Calculated properties

Q: What does GW (G0W0@r2SCAN) give for Al2 In3 N8 Sc3 (P3m1, no. 156)?
A: The computed largest energy gap near the Fermi level is 2.697 eV and the computed gap between the highest occupied and lowest unoccupied levels is 2.697 eV.

Q: What does r²SCAN give for Ga4 Mn1 Rh2 (P4/mmm, no. 123)?
A: The a is 4.214 angstrom and the lattice constant c is 5.894 angstrom.

Q: What does HSE03 give for the Ru1 Ti3(110) surface (P4/mmm, no. 123) (film 6.4 angstroms in thickness)?
A: The computed bandgap energy is 0.0 eV.

Task: estimate the vdW-DF-C09 result for the neutral point defect v_Ir (site 1 of 3) in Ge3 Ir4 La2 Zn1 (P-4m2, no. 115) (30-atom supercell, elemental reference states) (remark: doubtful: it includes the strain energy of another functional's geometry).
Answer: ΔE_f 1.5 eV

Q: What does HSE06@PBE give for the Cd1 S3 Zn2(110) surface (Cmc2_1, no. 36) (film 5.8 angstroms in thickness)?
A: The computed minimum direct band gap is 3.394 eV.

Task: estimate the vdW-DF3-opt1 result for the La4 Sc1 Y4(100) surface (I4/mmm, no. 139) (film 10.6 angstroms in thickness).
Answer: electronic DOS in a window of about ±0.2 eV centered on the Fermi energy 1.887 states/eV per atom

Task: estimate the r²SCAN result for Mg14InGa (P4/mmm).
Answer: a 6.288 angstrom and lattice constant c 8.882 angstrom

Q: What does GGA-PBEsol give for Ag1 Cl6 Rb2 Rh1 (Fm-3m, no. 225)?
A: The mean atomic volume is 24 Å^3/atom.

Task: estimate the r²SCAN result for a sheet of Re1 S6 Ta1 W1.
Answer: electron affinity (EA) 4.5 eV

Task: estimate the rMS-RPBEl result for the neutral point defect v_Ga (8-fold site) in Ga3 Mg1 Pt4 Sr2 (P-4m2, no. 115) (40-atom supercell, elemental reference states) (remark: doubtful: it includes the strain energy of another functional's geometry).
Answer: ΔE_f 1.9 eV

Task: estimate the r²SCAN result for the famatinite-type InGa3N4(100) surface (film 11.6 angstroms in thickness).
Answer: electron affinity (EA) 3.9 eV

Task: estimate the r²SCAN result for the Lu2 O7 Zr2(010) surface (C2/m, no. 12) (film 9.2 angstroms in thickness).
Answer: computed minimum direct band gap 4.032 eV

Q: What does r2SCAN+rVV10 give for the point defect Ag_Si in silicon-III (1/64 substitution) (remark: doubtful)?
A: The substitution energy E_sub is 1.6 eV.

Task: estimate the r²SCAN result for the point defect Ag_Cu in Al1 Au2 Cu1 Te4 (I-42m, no. 121) (1/4 substitution).
Answer: electronic DOS in a window of about ±0.4 eV centered on the Fermi energy 0.499 states/eV per atom

Q: What does r²SCAN give for the point defect Sn_Al in cubic aluminum arsenide (Sn doping level: 25%)?
A: The a is 5.815 angstrom, the average distance from the dopant site to its 4 nearest neighbors is 2.677 angstrom and the change in cell volume per atom is 7.515 %.

Task: estimate the MACE-MPA-0 (machine-learned potential) result for Fe4SiGe3 (R3).
Answer: mean atomic volume 12 Å^3/atom

Q: What does HSE12 give for the K1 O2 Sc1(11-20) surface (P6_3/mmc, no. 194) (film 6.4 angstroms in thickness)?
A: The VBM depth below vacuum is 4.7 eV.

Q: What does MS-PBEl give for the point defect Hg_In in Co1 In1 Ni2 Sb1 (P-6m2, no. 187) (1/6 substitution) (remark: doubtful)?
A: The net μ_spin per cell is 4.112 μ_B.

Task: estimate the r²SCAN result for Ag1 Ga1 Sr2 (Amm2, no. 38).
Answer: E_form -0.3 eV per atom

Task: estimate the r²SCAN result for Hg1 Mg4 Se1 Te4 (Imm2, no. 44).
Answer: effective mass of electrons 0.22 m_0

Task: estimate the r²SCAN result for Ge1 Ni8 Si1 Y2 (Immm, no. 71).
Answer: E_form -0.6 eV per atom

Task: estimate the vdW-DF-C09 result for Cl1 I7 Mo2 O2 (P1, no. 1).
Answer: electronic DOS in a window of about ±0.4 eV centered on the Fermi energy 0.541 states/eV per atom

Task: estimate the GGA-PBEsol result for the point defect In_Cd in chalcopyrite cadmium tin arsenide (I-42d, no. 122) (In doping level: 25%).
Answer: a 6.132 angstrom, lattice constant c 12.12 angstrom, average distance from the dopant site to its 4 nearest neighbors 2.667 angstrom and change in cell volume per atom 1.962 %

Q: What does r2SCAN+SOC give for the (11-20) surface of Y3AuZn2 (P-3m1) (12.5 Å film)?
A: The surface energy is 1.1 J m⁻².